According to rev-vdW-DF2, Co substituting for one Ta atom in the first layer of the Ta(110) surface (remark: a lower magnetic state may have been missed) has a height of Co above the clean surface's top atoms of -0.32 Å, a displacement of Co from the lattice site of 0.32 Å, a distance from Co to the nearest Ta of 2.50 Å, a Bader charge of Co of -0.80 e and a largest displacement of a host atom of 0.09 Å.
According to rev-vdW-DF2, Co in place of one Ir atom 3.8 Å below the Ir(100) surface (remark: the real surface reconstructs, unlike this one) has a height of Co above the clean surface's top atoms of -3.79 Å, a displacement of Co from the lattice site of 0.02 Å, a distance from Co to the nearest Ir of 2.70 Å, a Bader charge of Co of 0.39 e, a change in the slab's magnetic moment of 1.1 μB and a largest displacement of a host atom of 0.04 Å.